{"formula": "monoclinic HfO2", "sg": "P21/c", "case": "interstitial C, net spin 1 μB at charge -3 and 0 μB at charge -4, in a metastable form at charge -3", "xc": "HISS", "remark": "one charge is never the lowest (negative U); the same atoms are lower as another defect; an unsure charge correction; the host also self-traps holes; such values missed their lab check", "luminescence band width at 0 K for capture of a hole by the defect with charge -4 [eV]": 0.49}